Computed values

Task: estimate the r²SCAN result for the neutral carbon self-interstitial in CHfSZr (P-6m2) (32-atom host supercell, chemical potentials taken from the elemental phases).
Answer: formation enthalpy 2.96 eV

Task: estimate the MS1 result for a (100) film of CrRh3 (about 8 Å thick, with Pt for the outermost Cr).
Answer: calculated energy band gap 0.00 eV

Task: estimate the r²SCAN result for W substituting for Sr (5-fold site) in Sr5O4 (I4/m) (1 in 20) (remark: doubtful: differences from other cells or methods may come from unequal k-meshes, smearings or other settings).
Answer: maximum site-projected spin moment 1.629 μ_B

Task: estimate the SCAN+rVV10 result for a (001) film of dilead trioxide (roughly 9 Å in thickness, outermost Pb sites occupied by Sn).
Answer: electron affinity χ 4.74 eV

Q: What does WC give for the (110) Ba2Mg3Pt2 surface (C2/m) (t_film = 12.0 Å)?
A: The vacuum work function is 2.40 eV.

Task: estimate the MACE-MPA-0 (machine-learned potential) result for V3Cr6Mo3Ge4 (P1).
Answer: V/N 13.3 Å^3/atom

Q: What does r²SCAN give for a neutral Sr interstitial in Sr3Gd4O9 (R3) (32-atom cell, from the pure elements)?
A: The formation enthalpy is 2.63 eV.

Q: What does vdW-DF give for a neutral missing germanium atom in GeNbO6Sc (P42nm) (36-atom simulation cell)?
A: The total spin magnetic moment of the cell is 2.001 μ_B and the maximum site-projected spin moment is 0.699 μ_B.

Task: estimate the MN15 result for SSeSnSr (Cm) (remark: doubtful: it includes the strain energy of another functional's geometry).
Answer: SrSnS2–SrSnSe2 mixing energy (Cm endmembers as reference) 8.006 meV per atom

Task: estimate the HSE result for Cu substituting for Sb in rhombohedral Sb2Te3 (R-3m) (25% Cu).
Answer: calculated gap between the highest occupied and lowest unoccupied levels 0.000 eV

Q: What does r²SCAN give for a neutral missing selenium atom (next to 1 Cu and 3 Mn) in CuGaMn4Se8 (I-4m2) (28-atom host supercell, chemical potentials taken from the elemental phases)?
A: The formation enthalpy is 1.43 eV.

Task: estimate the PET-OMat-S (machine-learned potential) result for CdMg2S4Zn (Cm).
Answer: Debye characteristic temperature from elastic data 303.0 K

Q: What does r²SCAN give for boron on the carbon site in CCoLa2Mg (P4/mmm) (1 of 6 replaced)?
A: The electronic DOS in a window of about ±0.4 eV centered on the Fermi energy is 0.634 states/eV per atom.

Q: What does GGA-PBEsol give for the (010) Ca3Ga4Ni2 surface (C2/m) (t_film = 4.3 Å)?
A: The calculated energy band gap is 0.00 eV.

Q: What does GGA-PBEsol give for the (100) GeSi surface (Pnnm) (H-terminated 11.1 Å slab)?
A: The ionization potential is 4.80 eV.

Task: estimate the HSE result for a neutral N vacancy (5-fold site) in ScZr6N8 (Fm-3m) (30-atom cell, from the pure elements) (remark: doubtful: it includes the strain energy of another functional's geometry).
Answer: formation enthalpy 3.32 eV